First-principles data

Within RPBE//rev-vdW-DF2, Si₂H₆* + F* → SiH₃SiH₂* + HF* on the Si-terminated HfSi(210) surface (b < c < a) (remark: an adsorbate has partly split; only an estimate, as no saddle converged) is found to have a reaction barrier referenced to the separately adsorbed reactants of 1.74 eV.
Zn on Ga's site next to a vacancy of O in β-Ga2O3 (C2/m) (charge +1, on the O site with 3 Ga at 1.84 to 1.94 Å and the Ga site with 4 O at 1.84 to 1.87 Å, atom: Ga with 5 O at 1.89 to 2.02 Å, 2.2 Å from the defect) was studied in HSE06 ΔSCF on r²SCAN geometries (remark: such values missed their lab check, which had only other elements), where its Ga 2p XPS chemical shift vs. the equivalent site in the defect-free crystal equals 0.94 eV and its Ga 2p XPS chemical shift vs. the mean of all gallium sites in the defect-free crystal equals 0.90 eV.